Computed values

Task: estimate the HISS result for the (100) surface of Sc2MnGe2 (P4/mbm) (6.5 Å film) (remark: not the ground state).
Answer: density of states within about 0.2 eV of the Fermi level 0.302 states/eV per atom and largest spin moment on one atom 4.533 μB

Q: What does hybrid DFT (HSE06) give for the (10-10) surface plane of BaAu5 (P6/mmm, hexagonal) (12.0 Å film) (remark: doubtful)?
A: The density of states within about 0.2 eV of the Fermi level is 0.305 states/eV per atom.

Q: What does SOGGA give for the (0001) surface plane of AgCu8 (R-3, rhombohedral) (6.3 Å film)?
A: The density of states within about 0.2 eV of the Fermi level is 0.292 states/eV per atom.

Task: estimate the HSEsol result for α-tantalum.
Answer: density of states within about 0.2 eV of the Fermi level 1.061 states/eV per atom and mean Fermi velocity 7.160 10⁵ m/s

Q: What does hybrid DFT (HSE06) give for the (100) surface plane of MgLaZnIn2 (I-4m2, tetragonal) (4.5 Å film)?
A: The density of states within about 0.2 eV of the Fermi level is 0.401 states/eV per atom.

Q: What does WC give for the (10-10) surface plane of YAgSn (P6_3mc, hexagonal) (4.0 Å film)?
A: The density of states within about 0.2 eV of the Fermi level is 0.877 states/eV per atom.

Task: estimate the DFT (r2SCAN) result for the (001) surface plane of Ni5Cu6 (C2/m, monoclinic) (10.7 Å film).
Answer: density of states within about 0.2 eV of the Fermi level 1.063 states/eV per atom

Task: estimate the DFT-PBEsol result for the (110) surface of orthorhombic PtSi (Pnma) (7.6 Å film).
Answer: density of states within about 0.2 eV of the Fermi level 0.368 states/eV per atom

Q: What does SG4 give for a (001) film of Ca3Ni4In4 (about 8 Å thick (on the ordered crystal's own axes), with Tl for the outermost In)?
A: The density of states within about 0.2 eV of the Fermi level is 0.761 states/eV per atom.

Task: estimate the r2SCAN+SOC result for Nb2RhAu2 (Immm, orthorhombic).
Answer: density of states within about 0.2 eV of the Fermi level 0.677 states/eV per atom

Task: estimate the DFT (LDA) result for the (010) surface plane of CoNiCu4 (Cm, monoclinic) (3.7 Å film).
Answer: density of states within about 0.2 eV of the Fermi level 1.024 states/eV per atom and largest spin moment on one atom 1.825 μB

Task: estimate the DFT (r2SCAN) result for La2CoRhO6 (R-3, rhombohedral) (remark: doubtful: the run may have ended in a false, metastable or unconverged electronic or spin state).
Answer: density of states within about 0.2 eV of the Fermi level 0.520 states/eV per atom and spin polarisation near the Fermi level -96.27 %